First-principles data

Compound, System, Theory, Remark, "Et − Ev (-2/-3), InAs [eV]"
vacant arsenic site near the boundary between the Al2O3 overlayer and indium-terminated InAs(001), "2.0 Å beneath interface 1 in InAs, upper cation-terminated (001) InAs–Al2O3 interface", r2SCAN, one site in one model; one charge is only metastable; includes a wider rearrangement of the stack; the same calculation in HSE06 missed its lab check, 0.90